Calculated properties

Crystal; Symmetry; System; Functional; Result
clinosafflorite (CoAs2); -; Ge(As), site 4e, (x, y, z) = (0.35, 0.63, 0.13), μ limit with the lowest defect E_form; r²SCAN with HSE06 band edges; "formation energy (charge 0, Fermi level at VBM) 0.58 eV; formation energy (charge -1, Fermi level at VBM) 0.59 eV"
RbTiO(PO4); Pna21; interstitial H; r²SCAN with HSE06 band edges; "E(+/0) - E_VBM 3.99 eV; E_CBM - E(+/0) 0.80 eV"